| Compound | Theory | Remark | Harmonic cV at 500 K [J/(g K)] | Harmonic cV at 600 K [J/(g K)] |
|---|---|---|---|---|
| melt-quenched amorphous Ti0.55Hf0.45O2 | r2SCAN+rVV10 | a learned potential made the glass | 0.476 | 0.493 |